First-principles data

r²SCAN gives ordered Hf0.25Zr0.5Ti0.25Si2 (Amm2) an energy of formation of -0.6 eV per atom.

PET-MAD-S 1.6 (machine-learned potential) predicts that In2GaAs3 (I-4m2) has an energy of formation of -0.4 eV per atom.

LDA predicts that AgCuMn2P2 (Pmm2) (remark: doubtful: it includes the strain energy of another functional's geometry) has an energy of formation of 0.0 eV per atom.

GGA-PBE gives CSi9 (R3m) an energy of formation of 0.2 eV per atom.

GGA-PBE gives Ta5V3N8 (Fmm2) an energy of formation of -1.1 eV per atom.

RPBE+D3 predicts that ordered AlTe0.5Se0.5 (R3m) has an energy of formation of -0.5 eV per atom.

GGA-PBEsol gives CdMnSSe (Cm) an energy of formation of -0.5 eV per atom.

GGA-PBEsol gives Ti2MoN3 (I4/mmm) an energy of formation of -1.4 eV per atom.

r²SCAN predicts that MoSn2S6 (R-3) (remark: doubtful: it includes the strain energy of another functional's geometry) has an energy of formation of -0.5 eV per atom.

GGA-PBE predicts that Hf2Ti3Ni3Ga (P63/mcm) has an energy of formation of -0.2 eV per atom.

PET-MAD-S 1.6 (machine-learned potential) gives ordered Ta0.5Nb0.5Bi (Imm2) an energy of formation of 0.3 eV per atom.

PET-OMat-S (machine-learned potential) gives Ga2B3N4P (R3m) (remark: doubtful: it includes the strain energy of another functional's geometry) an energy of formation of -0.5 eV per atom.

r2SCAN+SOC gives ordered W0.5Mo0.5 (Imma) (initial structure: C2/m) (remark: doubtful: it includes the strain energy of another functional's geometry) an energy of formation of 0.0 eV per atom.

GGA-PBE gives ZrSi6C7 (R3m) an energy of formation of -0.2 eV per atom.

GGA-PBE gives Ti4Co7Ge6 (Im-3m) (remark: doubtful: it includes the strain energy of another functional's geometry) an energy of formation of -0.5 eV per atom.

PET-OMat-S (machine-learned potential) gives TiWSi4 (F222) an energy of formation of -0.4 eV per atom.

LDA predicts that Ta4NiS8 (P-3m1) (remark: doubtful: it includes the strain energy of another functional's geometry) has an energy of formation of -1.2 eV per atom.

PET-OMat-S (machine-learned potential) predicts that In4BSb5 (Cm) has an energy of formation of 0.1 eV per atom.

PET-MAD-S 1.6 (machine-learned potential) predicts that PbSn4S2Te3 (I4mm) has an energy of formation of -0.3 eV per atom.

r²SCAN predicts that HfGeO4 (P-4m2) (remark: doubtful: it includes the strain energy of another functional's geometry) has an energy of formation of -2.5 eV per atom.

SevenNet-l3i5 (machine-learned potential) gives Mn3ISn2N (R3m) (remark: doubtful: it relaxed to a cell whose proportions differ from the given one's by over 8%) an energy of formation of 0.0 eV per atom.

PET-MAD-S 1.6 (machine-learned potential) predicts that Sc3YAlN5 (R3m) has an energy of formation of -1.9 eV per atom.

GGA-PBE predicts that ZrGe2SiO8 (P3) has an energy of formation of -2.3 eV per atom.

LDA gives ZnGeN2 (P-6m2) an energy of formation of 0.3 eV per atom.

PBE+U gives VCr3O6 (R3) an energy of formation of -2.4 eV per atom.

r²SCAN predicts that HfVO4 (P21) (remark: doubtful: it includes the strain energy of another functional's geometry) has an energy of formation of -3.2 eV per atom.

GGA-PBE predicts that LiHS (Ama2) has an energy of formation of -0.8 eV per atom. Measurements on LiHS (phase not stated) find a formation enthalpy of -254.4 kJ/mol.

MACE-MPA-0 (machine-learned potential) gives TiCoAl2 (Fm-3m) an energy of formation of -0.3 eV per atom.

PET-OMat-S+D3(BJ) (machine-learned potential) predicts that ordered Ge0.5Sn2.5N4 (Pm) has an energy of formation of 0.1 eV per atom.

revPBE gives ordered CdSe0.2Te0.8 (R3m) (remark: doubtful: it includes the strain energy of another functional's geometry) an energy of formation of -0.5 eV per atom.

PET-OMat-S (machine-learned potential) gives RuCoVSi6 (P3m1) an energy of formation of -0.3 eV per atom.

GGA-PBEsol gives BaCdVO4 (I4mm) (remark: doubtful: it includes the strain energy of another functional's geometry) an energy of formation of -2.1 eV per atom.